Compound, Symmetry, Method, Elastic stiffness constant C44 [GPa], Poisson's ratio (Hill), Longitudinal wave speed c_L in a polycrystal [km s⁻¹], Shear sound speed (polycrystalline) [km s⁻¹], θ_D from the mean sound velocity [K]
LiIr2Zr, P4/mmm, MACE-MPA-0 (machine-learned potential), 83.23, 0.300, 4.570, 2.441, 326.4